Simulation summary

compound  symmetry  case  method  remark  highest-frequency Γ mode without LO–TO splitting [cm^-1]
epsilon-tantalum(III) nitride  P-62m  at 2 gigapascals  DFT-r2SCAN  without LO-TO splitting  704
La2Ni8AlSi  Immm  -  DFT-PBEsol  without LO-TO splitting  366
MgMoN2  P63/mmc  at 6 gigapascals  DFT-PBEsol  without LO-TO splitting  801
Cd2MnI5Cl  Cm  uniaxial strain ε = +1.5% along [100]  r²SCAN+rVV10  without LO-TO splitting  194
Ba2NiLi  R3m  -  PET-OMat-S (machine-learned potential)  without LO-TO splitting  321
HfMoCN  P31m  -  DFT-PBEsol  without LO-TO splitting  807
SrMgAgSn2  I-4m2  -  SevenNet-l3i5 (machine-learned potential)  without LO-TO splitting  205
Mg2LiAlSe4  Cm  -  DFT-PBEsol  without LO-TO splitting  403